DFT results

HSE03 run on Ti2TaSi6(001) surface (#21), thickness t = 6.5 Å finished: DOS within ~0.2 eV of E_F = 0.750 states/eV per atom
LDA run on Rb2SrSn2S4 (C2/m) finished: cell volume per atom = 28 Å³ per atom
LDA run on Zr4FeGa (P4/mcc), neutral Zr vacancy, 24-atom cell, from the pure elements (remark: doubtful: it includes the strain energy of another functional's geometry) finished: E_form = 3.2 eV
r²SCAN run on Zr2InAl(100) surface (#119), thickness t = 6.2 Å finished: average nearest-neighbor distance ⟨d_NN⟩ = 2.925 angstrom, separation of the film's two opposite outermost atomic planes = 4.319 angstrom, smallest interatomic separation = 2.869 angstrom
PBEsol+DMFT run on Ti4IrCo (#123), Mg replacing Ti (next to 4 Co, 1 Ir and 9 Ti), sublattice concentration 1/16 finished: largest long-lived d-shell local moment in the paramagnetic state = 0.311 μB, max. d-shell μ_inst = 1.666 μB
HSE run on Mg14MnBi (#187), Ca replacing Mg (next to 2 Bi and 10 Mg), sublattice concentration 1/42 (remark: doubtful: it includes the strain energy of another functional's geometry) finished: substitutional energy = -0.3 eV
r²SCAN run on BaPdSiGe2(100) surface (#107), thickness t = 6.8 Å finished: average nearest-neighbor distance ⟨d_NN⟩ = 2.684 angstrom, separation of the film's two opposite outermost atomic planes = 4.731 angstrom, smallest interatomic separation = 2.466 angstrom
HSE06+D3 run on In2S2Se (#166), freestanding sheet, layer number N = 1 finished: computed bandgap energy = 1.4 eV
TM run on TiCu2Al (#99), Hf replacing Ti (site 2 of 3), sublattice concentration 1/12 (remark: doubtful: it includes the strain energy of another functional's geometry) finished: substitutional energy = 0.1 eV
HSE run on Ag3Cu (#129), Au replacing Cu, doped with 25% gold finished: DOS within ~0.4 eV of E_F = 0.226 states/eV per atom
HSE run on GaAlBAs3 (#8), Sn replacing As (site 1 of 3), sublattice concentration 1/18 (remark: doubtful: a missing or small moment may come from starting with too little spin, or none) finished: total spin magnetic moment of the cell = 0.000 μB, maximum local spin moment = 0.000 μB
GGA-PBEsol run on Pt2Cu5Ge(100) surface (#55), thickness t = 7.9 Å finished: vacuum work function = 4.7 eV
GGA-PBEsol run on LaRuIn (P-62m), (10-10) surface, 6.4 Å film finished: DOS within ~0.2 eV of E_F = 0.484 states/eV per atom
LDA run on WMoGe4(110) surface (#123), thickness t = 11.7 Å finished: vacuum work function = 4.6 eV
r²SCAN run on AuCuIn2Sn4 (#156), neutral antisite Cu on the Sn sublattice (next to 3 Au and 3 In), 32 atoms per supercell finished: mean radial displacement of the defect's first coordination shell (positive outward) = -0.298 angstrom, maximum atomic displacement in the host lattice = 0.843 angstrom
GGA-PBEsol run on Si5C7 (#25), As replacing Si (site 4 of 5), sublattice concentration 1/20 finished: substitutional energy = 3.0 eV